compound  symmetry  functional  result
LuMn2Si2  I4/mmm  r2SCAN  average volume per atom 15.3 Å^3/atom
CaGeSe2  Fd-3m  PBEsol  bulk modulus B0 59 GPa